Calculated properties

crystal	space group	system	functional	average DOS within approximately ±0.4 eV of the Fermi level [states/eV per atom]
ZrNbN<sub>2</sub>	Pmma	neutral missing nitrogen atom (next to 2 Nb and 4 Zr), 32-atom cell	PBE	0.406